Simulation summary

GAM gives an orthorhombic AuCu3In(100) slab (space group Imma) (film thickness 8.2 Å) a density of states within about 0.2 eV of the Fermi energy of 0.334 states/eV per atom.
r2SCAN gives monoclinic TaWMo3 (space group Cm) a density of states within about 0.2 eV of the Fermi energy of 0.446 states/eV per atom.
r2SCAN gives a (001)-oriented film of MgZrSn (thickness t ≈ 8 Å (ordered-cell indices), Pb substitution at the outermost Sn sites) a density of states within about 0.2 eV of the Fermi energy of 0.599 states/eV per atom.
LDA predicts that the (100) surface of ZrAg2 (space group I4/mmm) (8.8 Å film) has a density of states within about 0.2 eV of the Fermi energy of 0.786 states/eV per atom.
optB88-vdW predicts that a (110)-oriented film of MgAuIn (approximately 9 Å thick) has a density of states within about 0.2 eV of the Fermi energy of 0.395 states/eV per atom.
mBEEF predicts that a tetragonal TaW4Mo5(101) slab (space group P4/mmm) (film thickness 12.4 Å) (remark: doubtful) has a density of states within about 0.2 eV of the Fermi energy of 0.685 states/eV per atom.
HSE06 predicts that tetragonal SrFe2P2 (space group I4/mmm) has a density of states within about 0.2 eV of the Fermi energy of 0.281 states/eV per atom.
r2SCAN gives the (100) surface of SrCrNiP2 (space group I-4m2) (15.2 Å film) a density of states within about 0.2 eV of the Fermi energy of 0.319 states/eV per atom, a degree of spin polarisation around E_F of 44.05 % and a largest atomic spin magnetic moment of 2.996 Bohr magnetons.
vdW-DF-C09 gives an orthorhombic SrAgAl2Si(010) slab (space group Imm2) (film thickness 8.8 Å) a density of states within about 0.2 eV of the Fermi energy of 0.342 states/eV per atom.
PBEsol gives a monoclinic V5Mo7(100) slab (space group C2/m) (film thickness 6.5 Å) a density of states within about 0.2 eV of the Fermi energy of 1.146 states/eV per atom.
LDA gives a (001)-oriented film of RuIr3Co (thickness t ≈ 10 Å (ordered-cell indices), Rh substitution at the outermost Ir sites) a density of states within about 0.2 eV of the Fermi energy of 1.308 states/eV per atom, a degree of spin polarisation around E_F of 0.79 % and a largest atomic spin magnetic moment of 1.117 Bohr magnetons.
HSE06 predicts that tetragonal MgAgZn2 (space group I-4m2) has a density of states within about 0.2 eV of the Fermi energy of 0.202 states/eV per atom and an average v_F of 12.75 10⁵ m/s.
r2SCAN+rVV10 gives rhombohedral Sc4PdNi3 (space group R-3m) a density of states within about 0.2 eV of the Fermi energy of 0.658 states/eV per atom.
MS0 gives V8Au (space group I4/mmm) a density of states within about 0.2 eV of the Fermi energy of 0.975 states/eV per atom.
LDA gives a (100) film of V5Mo2 (about 9 Å thick ({332} on the underlying cubic axes)) a density of states within about 0.2 eV of the Fermi energy of 1.065 states/eV per atom.
PBEsol gives tetragonal dimanganese boride (space group I4/mcm) a density of states within about 0.2 eV of the Fermi energy of 0.790 states/eV per atom.